crystal	symmetry	case	functional	density of states within about 0.4 eV of the Fermi level [states/eV per atom]
intermetallic CuAl₄	Immm	neutral vacancy on the Al sublattice (V_Al) (next to 11 Al and 1 Cu), 35-atom cell	r²SCAN	0.366